Computed values

SCAN gives NbMnB4 (Pmmm) (+3% uniaxial strain along [010]) a DOS within ~0.4 eV of E$_F$ of 0.298 states/eV per atom and a maximum local spin moment of 3.395 μ_B.

PBE gives NbWMo2Ge8 (Pmmm) (+2% uniaxial strain along [100], other dimensions held) a DOS within ~0.4 eV of E$_F$ of 0.320 states/eV per atom, an E$_{strain}$ of 5.032 meV per atom and a σ (uniaxial, tension positive) of 4.982 GPa.

PBE gives ReTiMo2Te8 (Pmm2) a DOS within ~0.4 eV of E$_F$ of 0.591 states/eV per atom, a spin polarization near the Fermi level of 2.34 % and a maximum local spin moment of 0.187 μ_B.

PBEsol predicts that orthorhombic Ni$_3$Sn$_2$ (biaxial ε$_∥$ = -1%, (001) plane) has a DOS within ~0.4 eV of E$_F$ of 0.550 states/eV per atom, an E$_{strain}$ of 2.605 meV per atom and a half-trace of the in-plane stress tensor (compression negative) of -2.896 GPa.

PBEsol predicts that SrCa$_3$Si$_8$ (C222) (remark: doubtful) has a DOS within ~0.4 eV of E$_F$ of 0.275 states/eV per atom.

PBEsol gives Fe$_2$GeS$_4$ (iron germanium sulfide) (Fd$\bar{3}$m) (biaxial ε$_∥$ = +1.6%, (001) plane) a DOS within ~0.4 eV of E$_F$ of 0.591 states/eV per atom, an E$_{strain}$ of 3.936 meV per atom and a half-trace of the in-plane stress tensor (compression negative) of 2.537 GPa.

SCAN gives Ti$_3$VO$_8$ (C2/m) (+5.4% shear deformation between [010] and [100]) (remark: doubtful: the run may have ended in a false, metastable or unconverged electronic or spin state) a DOS within ~0.4 eV of E$_F$ of 0.222 states/eV per atom, a spin polarization near the Fermi level of 99.45 % and a maximum local spin moment of 0.974 μ_B.

PBEsol gives Cr4CuCoO8 (F-43m) (keeping the CoCuRh4O8 lattice) (remark: doubtful) a DOS within ~0.4 eV of E$_F$ of 0.863 states/eV per atom, a spin polarization near the Fermi level of 28.97 % and a maximum local spin moment of 2.281 μ_B.

LDA predicts that MnNi$_2$Sb (P4/mmm) (P4/mmm ordered phase, 33% dissimilar pairs) has a DOS within ~0.4 eV of E$_F$ of 0.672 states/eV per atom, a spin polarization near the Fermi level of 7.26 %, a maximum local spin moment of 3.137 μ_B and a relative energy E$_{rel}$ (reference: Fm$\bar{3}$m ordering) of 129.7 meV per atom.

PBEsol predicts that AgCu$_5$Al$_6$ (Pmmm) has a DOS within ~0.4 eV of E$_F$ of 0.269 states/eV per atom.

WC gives InGa$_5$NSb$_5$ (Pmm2) a DOS within ~0.4 eV of E$_F$ of 0.169 states/eV per atom.

r2SCAN predicts that CuGa$_4$ (Im$\bar{3}$m) has a DOS within ~0.4 eV of E$_F$ of 0.375 states/eV per atom.

LDA (VWN) predicts that Hf$_4$AlGa (I422) has a DOS within ~0.4 eV of E$_F$ of 0.994 states/eV per atom.

PBEsol predicts that ZrP2 (Pnma) (-1.5% uniaxial strain along [010], other dimensions held) (remark: doubtful: the average over energy may be far from the value at the Fermi level itself, and can even change the other way) has a DOS within ~0.4 eV of E$_F$ of 0.185 states/eV per atom.

r2SCAN gives Zr$_3$Si (P4$_2$/n) (lattice parameters set to Ta$_3$Si values) a DOS within ~0.4 eV of E$_F$ of 0.761 states/eV per atom.

MS2 gives CoNi$_3$Si$_8$ (Pm$\bar{3}$m) (biaxial ε$_∥$ = +0.8%, (110) plane) (remark: doubtful) a DOS within ~0.4 eV of E$_F$ of 0.158 states/eV per atom.